DFT results

HSE06+D3(BJ) run on Ta2WVS8 [Pmm2] finished: near-Fermi-level density of states (DOS, window half-width ≈ 0.4 eV) = 0.161 states/eV per atom, spin polarisation near the Fermi level = -2.40 %, max. atomic spin moment m_s = 1.546 μB
DFT (r2SCAN) run on LaCoIr [Imma] finished: near-Fermi-level density of states (DOS, window half-width ≈ 0.4 eV) = 1.089 states/eV per atom
DFT (r2SCAN) run on monoclinic BaBiO3 [C2/m, No. 12], substitutional Mn impurity at the Bi site (MnBi) (site 1 of 2), on 1 of 6 sublattice sites finished: near-Fermi-level density of states (DOS, window half-width ≈ 0.4 eV) = 0.115 states/eV per atom, spin polarisation near the Fermi level = -10.55 %, total spin moment per cell = 3.363 μB, max. atomic spin moment m_s = 3.030 μB
TPSS run on AlB3P2As2 [P3m1, No. 156] finished: near-Fermi-level density of states (DOS, window half-width ≈ 0.4 eV) = 0.147 states/eV per atom
MS0 run on Ti3PdAl2 [Cmmm] finished: near-Fermi-level density of states (DOS, window half-width ≈ 0.4 eV) = 0.902 states/eV per atom
r2SCAN+SOC run on Th5Pb3 [P63/mcm], Zr substituting for Th (8-fold site), 1 in 20 finished: near-Fermi-level density of states (DOS, window half-width ≈ 0.4 eV) = 0.789 states/eV per atom
r2SCAN+rVV10 run on Pd3S4 [Fd-3m, No. 227], neutral S-on-Pd antisite (SPd) (6-fold site), periodic cell with 56 atoms finished: near-Fermi-level density of states (DOS, window half-width ≈ 0.4 eV) = 0.435 states/eV per atom
HISS run on Ag3Cu4 [R3, No. 146] finished: near-Fermi-level density of states (DOS, window half-width ≈ 0.4 eV) = 0.218 states/eV per atom
DFT (r2SCAN) run on TaMoRuRh5 [Amm2] finished: near-Fermi-level density of states (DOS, window half-width ≈ 0.4 eV) = 0.623 states/eV per atom
DFT (PBEsol) run on Zr3PtRhPdAlIn2 [Pm, No. 6] finished: near-Fermi-level density of states (DOS, window half-width ≈ 0.4 eV) = 0.404 states/eV per atom, polycrystalline shear modulus in the Voigt-Reuss-Hill approximation = 68.67 GPa, Young's modulus (Voigt–Reuss–Hill average) = 178.4 GPa, frequency of the highest optical mode at Γ in the computed cell = 325.9 cm-1, Poisson's ratio from the Hill-averaged bulk and shear moduli = 0.299, longitudinal sound speed in the polycrystalline material = 5.040 km/s
r2SCAN+SOC run on HfZrTa2Ge2 [I4mm, No. 107], substitutional vanadium impurity at the Ta site, on 1 of 10 sublattice sites finished: near-Fermi-level density of states (DOS, window half-width ≈ 0.4 eV) = 0.458 states/eV per atom
vdW-DF-C09 run on FeCo2NiSe6 [R3], neutral Se vacancy (site 2 of 2), 30-atom cell finished: near-Fermi-level density of states (DOS, window half-width ≈ 0.4 eV) = 0.866 states/eV per atom, spin polarisation near the Fermi level = -17.69 %, total spin moment per cell = 5.866 μB, max. atomic spin moment m_s = 2.177 μB